[B3LYP-D4/C-PCM with 12 explicit outer waters] aqueous [VO(H3SiO4)2(H2O)3]⁺, octahedral, singlet, ligand bound by 2 O, protonated at O ×6; ligand, in any protonation state: silicate: mean bond length from V to the ligand's O = 1.787 Å, mean bond length from V to oxo = 1.575 Å, mean bond length from V to water = 2.180 Å, number of hydrogen bonds donated to the outer waters = 9, number of hydrogen bonds accepted from the outer waters = 5